rutile TiO2 (space group P42/mnm), Ag on Ti's site, net spin 1 μB at charge -2 and 0 μB at charge -3 by DFT (r2SCAN) (remark: depends on the cell's size; such barriers missed their lab check, and real ones can be far lower) -> classical capture barrier from the configuration-coordinate curves (electron capture at charge -2) 0.08 eV, Marcus capture barrier (electron capture at charge -2) 0.07 eV
Si, Zn$_{Si}$, net spin 1 μB at charge -1 and 0 μB at charge -2 by HISS (remark: this level is far from its measurements; such barriers missed their lab check, and real ones can be far lower) -> classical capture barrier from the configuration-coordinate curves (electron capture at charge -1) 0.14 eV, Marcus capture barrier (electron capture at charge -1) 0.20 eV, Marcus capture barrier (hole capture at charge -2) 0.50 eV
β-Si$_3$N$_4$, Sn$_{Si}$, net spin 1 μB at charge -1 and 0 μB at charge -2 by DD-r2SCAN (remark: one charge is never the lowest (negative U); it has rearranged away from the named sites; one vibration describes it poorly; such barriers missed their lab check, and real ones can be far lower) -> classical capture barrier from the configuration-coordinate curves (electron capture at charge -1) 0.01 eV
α-quartz SiO$_2$, Hg$_{Si}$, net spin 1 μB at charge +1 and 0 μB at charge 0 by HISS (remark: it has rearranged away from the named sites; the same atoms are lower as another defect; from an extrapolated curve; such barriers missed their lab check, and real ones can be far lower) -> classical capture barrier from the configuration-coordinate curves (hole capture at charge 0) 0.01 eV
4H-SiC, Ag$_{Si}$, on the hexagonal site of Si, net spin 2 μB at charge +1 and 3 μB at charge 0 by HISS (remark: such barriers missed their lab check, and real ones can be far lower) -> classical capture barrier from the configuration-coordinate curves (hole capture at charge 0) 0.04 eV, Marcus capture barrier (hole capture at charge 0) 0.04 eV
Ge, Sn$_{Ge}$–H$_{i}$ pair, net spin 0 μB at charge +1 and 1 μB at charge 0, in a metastable form at charge +1 by DD-r2SCAN (remark: one charge is never the lowest (negative U); the pair isn't bound at some charges; one charge would lose its carrier to a band; the carrier changes its orbital on the way; from an extrapolated curve; such barriers missed their lab check, and real ones can be far lower) -> classical capture barrier from the configuration-coordinate curves (electron capture at charge +1) 1.99 eV
monoclinic HfO$_2$ (space group P2$_1$/c, no. 14), Co$_{i}$, net spin 1 μB at charge 0 and 0 μB at charge -1 by hybrid DFT (HSE06) (remark: a lower electronic state was found; such barriers missed their lab check, and real ones can be far lower) -> classical capture barrier from the configuration-coordinate curves (electron capture at charge 0) 0.04 eV, Marcus capture barrier (electron capture at charge 0) 0.03 eV
GaN, Ni$_{i}$, net spin 2 μB at charge +2 and 1 μB at charge +1 by DFT (r2SCAN) (remark: one vibration describes it poorly; such barriers missed their lab check, and real ones can be far lower) -> classical capture barrier from the configuration-coordinate curves (electron capture at charge +2) 0.45 eV, Marcus capture barrier (electron capture at charge +2) 0.11 eV, classical capture barrier from the configuration-coordinate curves (hole capture at charge +1) 0.04 eV, Marcus capture barrier (hole capture at charge +1) 0.01 eV
zinc-blende BAs, V$_{B}$, net spin 3 μB at charge 0 and 2 μB at charge -1 by hybrid DFT (HSE06) (remark: the spin is unsure; from an extrapolated curve; such barriers missed their lab check, and real ones can be far lower) -> classical capture barrier from the configuration-coordinate curves (electron capture at charge 0) 2.01 eV, classical capture barrier from the configuration-coordinate curves (hole capture at charge -1) 0.58 eV
monoclinic Ga$_2$O$_3$, N$_{O}$, on the O site with 3 Ga neighbours at a mean 1.87 Å, net spin 1 μB at charge 0 and 0 μB at charge -1, in a metastable form at charge -1 by hybrid DFT (HSE06) (remark: the host also self-traps holes; such barriers missed their lab check, and real ones can be far lower) -> classical capture barrier from the configuration-coordinate curves (hole capture at charge -1) 0.94 eV, Marcus capture barrier (hole capture at charge -1) 0.78 eV
monoclinic ZrO$_2$ (space group P2$_1$/c, no. 14), Ge$_{Zr}$, net spin 1 μB at charge -1 and 0 μB at charge -2 by hybrid DFT (HSE06) (remark: one charge is never the lowest (negative U); such barriers missed their lab check, and real ones can be far lower) -> classical capture barrier from the configuration-coordinate curves (electron capture at charge -1) 0.13 eV, Marcus capture barrier (electron capture at charge -1) 0.09 eV
ZrHfO$_4$ (space group Pc, no. 7), Mg$_{Hf}$, net spin 1 μB at charge -1 and 0 μB at charge -2 by DD-r2SCAN (remark: one charge is never the lowest (negative U); the host also self-traps holes; from an extrapolated curve; such barriers missed their lab check, and real ones can be far lower) -> classical capture barrier from the configuration-coordinate curves (hole capture at charge -2) 0.01 eV, Marcus capture barrier (hole capture at charge -2) 0.00 eV
AlN, Ni$_{Al}$, net spin 3 μB at charge 0 and 2 μB at charge -1 by DD-r2SCAN (remark: from an extrapolated curve; such barriers missed their lab check, and real ones can be far lower) -> classical capture barrier from the configuration-coordinate curves (hole capture at charge -1) 1.30 eV
ZnGaInO$_4$ (space group P2/m, no. 10), F$_{i}$, with its cations ordered, net spin 1 μB at charge 0 and 0 μB at charge -1 by hybrid DFT (HSE06) (remark: the carrier changes its orbital on the way; one vibration describes it poorly; from an extrapolated curve; such barriers missed their lab check, and real ones can be far lower) -> classical capture barrier from the configuration-coordinate curves (hole capture at charge -1) 0.04 eV
A-La$_2$O$_3$, Zn$_{La}$, net spin 1 μB at charge -2 and 0 μB at charge -3 by DD-r2SCAN (remark: one charge is never the lowest (negative U); such barriers missed their lab check, and real ones can be far lower) -> classical capture barrier from the configuration-coordinate curves (electron capture at charge -2) 0.01 eV, Marcus capture barrier (electron capture at charge -2) 0.02 eV